a-SiO2 (4.1 OH/nm²), reaction OH* + AcOH → OAc* + H2O (AcOH = acetic acid), 1.45 nm² supercell, gas pressure 10 Pa; transition-state theory on r2SCAN+rVV10 (remark: not checked against measurements; one patch of a glass that a learned potential made; the slab has a lower form); Arrhenius activation energy for product desorption into the gas phase at 250 °C: 0.46 eV; log10 A (s⁻¹) for desorption of the gaseous product at 250 °C: 15.5; lg(k_des/s⁻¹) for gaseous product desorption, T = 250 °C: 11.1